binary-encounter-Bethe (BEB) theory on G0W0 levels//ωB97X-D3(BJ) gives gaseous ZrF(NMe2)2 (name: bis(dimethylamido)fluorozirconium) (remark: not checked against measurements) an electron-impact ionization rate coefficient (Maxwellian electrons, kT = 2 eV) of 1.7e-15 m³/s, an electron-impact ionization rate coefficient (Maxwellian electrons, kT = 3 eV) of 8.5e-15 m³/s, an electron-impact ionization rate coefficient (Maxwellian electrons, kT = 5 eV) of 4e-14 m³/s and an electron-impact ionization rate coefficient (Maxwellian electrons, kT = 10 eV) of 1.8e-13 m³/s.
r²SCAN predicts that a freestanding NW (wire axis ∥ [2-1-10], D = 0.85 nm) of Al3Ni2 (P-3m1) (17 atoms/cell, cell formula Al10Ni7, 300 K, I ∥ wire axis) (remark: not checked against measurements) has a ballistic conductance (Fermi level shifted by -0.2 eV) of 3.63 G₀, a ballistic conductance (Fermi level shifted by -0.1 eV) of 3.34 G₀, a ballistic conductance (Fermi level shifted by +0.1 eV) of 3.63 G₀ and a ballistic conductance (Fermi level shifted by +0.2 eV) of 4.49 G₀.
PBEsol gives randomly placed Br atoms on Cu sites in Cu (Fm-3m) (5.8 per 100 lattice sites) a typical distance from Br to the nearest Br of 3.26 Å, a typical distance from Br to the nearest Cu of 2.51 Å and a typical distance from Cu to the nearest Cu of 2.46 Å.
HSE06 gives oxygen vacancy (V_O) in the vicinity of the SiO2/Si(001) interface (a-SiO2 side, 3.1 Å from interface 2, site with 2 Si nearest neighbors) (remark: one site in one model; shallow levels aren't counted) a stable charge across the gap of Si of 0.00 e.